Calculations on a (112̄0) slab of InAuTe₂ in R3m (6.9-Å-thick slab) with PBE yield a mean nearest-neighbor separation of 2.737 Å, an extent of the slab's atomic coordinates along the surface normal of 5.327 Å and a shortest interatomic distance d_min of 2.682 Å.
With LDA, we obtain for a (0001) slab of In₄Li₅ in P3̄m1 (8.8-Å-thick slab) (remark: doubtful: it includes the strain energy of another functional's geometry) a γ_surf of 0.70 J m-2.
With PBE, we obtain for ZnBeO₂ in P3m1 a unit-cell parameter a of 2.981 Å and a c-axis lattice parameter of 15.00 Å.
With PBEsol, we obtain for Sn4Ge10SiC in Pm (remark: doubtful: the cell and its end members may not have kept one structure) a ΔE_mix vs. Pm Sn₂Ge₅Si and Pm Sn₂Ge₅C of -59.21 meV/atom.
With r²SCAN, we obtain for a (112̄0) slab of ordered Sn₀.₅Ge₀.₅S₀.₅Se₀.₅ in R3m (8.0-Å-thick slab) an IP of 4.92 eV.
With PBEsol, we obtain for a (1 1 0) slab of TaTiSi₄ in F222 (8.3-Å-thick slab) a density of electronic states g(E) within roughly 0.2 eV on either side of the Fermi level of 0.545 states/eV per atom.
Calculations on a (0 1 0) slab of AlGa₄InN₆ in Cm (9.8-Å-thick slab) with r²SCAN yield an IP of 6.22 eV.
Experiment gives AgReO4 (I41/a) a formation enthalpy of -176 kcal/mol (298 K). Calculations on scheelite-type silver perrhenate with PBEsol yield a heat of formation of -1.20 eV atom⁻¹.
With revPBE, we obtain for ordered Sn₀.₅Si₀.₂₅Ge₀.₂₅O₂ in Immm a CBM effective mass of 0.24 mₑ.
Calculations on NiCuAl in Imm2 with r²SCAN yield a density of electronic states g(E) within roughly 0.2 eV on either side of the Fermi level of 0.452 states/eV per atom and an average electron speed at the Fermi level of 6.426 10⁵ m/s.
Calculations on the (100) surface of O'3-NaNiO2 in C2/m (10.0 Å film) with HSE03 (remark: doubtful: this k-mesh is coarse for a metal) yield an IP of 6.91 eV.
With PBEsol, we obtain for a sheet of Ta4Te5S3 (remark: doubtful: the cell and its end members may not have kept one structure) a mixing energy relative to isostructural TaS₂ and TaTe₂ sheets of -21.14 meV/atom.
Calculations on a neutral vacant O site (Va(O)) (site 2 of 4) in HfZr₂SiO₈ in Cmm2 (24 atoms per supercell) with PBE yield a mean radial shift ⟨Δr⟩ of the defect's first neighbours (negative if inward) of -0.040 Å and a maximum atomic displacement in the host lattice of 0.200 Å.
With MACE-MPA-0 (machine-learned potential), we obtain for neutral antisite Ge on the Te sublattice (Ge(Te)) in rhombohedral germanium telluride (biaxially strained by +1% in the (0001) plane, supercell of 32 atoms, tellurium-rich) (remark: doubtful: it relaxed to a cell whose proportions differ from the given one's by over 8%) a formation energy of 1.46 eV.
With PET-OMat-S (machine-learned potential), we obtain for a (0 1 0) slab of ZnHg₂Te₃ in Imm2 (13.3-Å-thick slab) a γ_surf of 0.11 J m-2.
With LDA, we obtain for brucite-type H₂NiO₂ a CBM effective mass of 1.45 mₑ.